Calculated properties

## SrCu$_{2}$GeSe$_{4}$ (Ama2)
r2SCAN results
O$_{2}$ mass uptake (step 1): 1.1 %

## RbGa$_{3}$S$_{5}$ (P2$_{1}$)
r2SCAN results
O$_{2}$ mass uptake (step 1): 22.9 %

## ordered Hg$_{0.5}$Zn$_{0.5}$S (I$\bar{4}$2d)
r2SCAN results
O$_{2}$ mass uptake (step 1): 19.4 %

## ordered AsSe$_{3}$S$_{3}$ (R32)
r²SCAN+rVV10 results
O$_{2}$ mass uptake (step 1): 5.9 %